Calculated properties

Na2CdZnP2 [P21/m] by HSE06 => calculated smallest direct band-gap energy Eg,dir 1.30 eV, density ρ 4.08 g/cm3, energy above the lowest-energy combination of other phases 13 meV/atom
TeO2 [Pnma] by r2SCAN => ΔEf -0.98 eV atom⁻¹; vs measured: TeO2 (P41212): formation enthalpy = -322.6 kJ/mol (298 K)
MnCo2B4 [Immm] by r2SCAN, from the Fermi surface => average plasma frequency 2.84 eV
Rb2PtO [#123] by HSE06 => ΔEf -0.57 eV atom⁻¹
LaAuSb2 [#129] by r2SCAN => density ρ 9.05 g/cm3, density of states at the Fermi level 0.21 per eV per atom
Be5B [#194] by r2SCAN => net magnetic moment μ 0.00 μB/atom
Ti3Se4 [#176] by r2SCAN => ΔEf -1.37 eV atom⁻¹
BaSrTi2N4 [#99] by r2SCAN => net magnetic moment μ 0.00 μB/atom